Calculated properties

FePt2Zn (P4/mmm) by PBEsol => lowest Γ-point phonon frequency excluding acoustic modes (imaginary reported as negative) 82.43 cm^-1
MnPd5Sb (P4/mmm) by PBEsol => lowest Γ-point phonon frequency excluding acoustic modes (imaginary reported as negative) 100.2 cm^-1
Lu2C3N6 (C2/m) by PET-MAD-S 1.6 (machine-learned potential) => lowest Γ-point phonon frequency excluding acoustic modes (imaginary reported as negative) 76.77 cm^-1
Cu4Si (I4/m) by PBEsol => lowest Γ-point phonon frequency excluding acoustic modes (imaginary reported as negative) 132.2 cm^-1
Cd2AsCl (R3m) by r2SCAN => lowest Γ-point phonon frequency excluding acoustic modes (imaginary reported as negative) 28.71 cm^-1
Rh2FeSe6 (C2/m) by PET-OMat-S (machine-learned potential) => lowest Γ-point phonon frequency excluding acoustic modes (imaginary reported as negative) 78.30 cm^-1
Cu2RhCl6 (R-3) by r2SCAN+D3(BJ) => lowest Γ-point phonon frequency excluding acoustic modes (imaginary reported as negative) -523.6 cm^-1
Bi2O2ClBr, sheet, -2% biaxial strain in its plane by SevenNet-l3i5+D3(BJ) (machine-learned potential) => lowest Γ-point phonon frequency excluding acoustic modes (imaginary reported as negative) 71.34 cm^-1